gaseous PO(OH)⁻, doublet, anion of: hydroxooxophosphorus
functional: ωB97X-D3(BJ)
smallest phosphorus–oxygen internuclear separation (central atom to ligand): 1.531 Å
longest P–O distance from the central atom to a ligand: 1.722 Å
O-P-O bond angle: 104 deg